DFT results

4H-SiC (000-1) surface with the remaining sites H-covered, reaction SiH3* → SiH3(g) (desorption of a radical) at a surface C atom, H bonded to a neighbouring C, A = 0.98 nm² per cell by ωB97M-V//r2SCAN+rVV10 (remark: not checked against measurements) => desorption energy 4.40 eV